Simulation summary

* adsorbate-free Si0.5Ge0.5(001)-(2×1) with its in-plane lattice constrained to that of Si (−2.0%), reaction SiH2Cl2(g) → SiHCl2* + H* (dissociative adsorption) at the two atoms of one dimer (bare Ge and bare Ge), lateral cell area of 2.36 nm²: transition-state theory on RPBE//r2SCAN+rVV10 (remark: r2SCAN+rVV10 missed its lab check on barriers; one random arrangement of the alloy) log10 of the reaction rate per free site in s⁻¹ from the gas at 1 Torr and 400 °C -5.6, log10 of the reaction rate per free site in s⁻¹ from the gas at 1 Torr and 600 °C -3.9, log10 of the reaction rate per free site in s⁻¹ from the gas at 1 Torr and 800 °C -2.9, log10 of the reaction rate per free site in s⁻¹ from the gas at 1 Torr and 1000 °C -2.1